When the YPdBC(100) surface (space group P4/nmm) (9.3 Å thick layer) is calculated with HSE06 hybrid DFT, the work function Φ is 3.51 eV.

When an atomically thin sheet of TaMoSe4 (space group Pmma) (1 ML) is calculated with r2SCAN+D3(BJ), the work function Φ is 5.60 eV.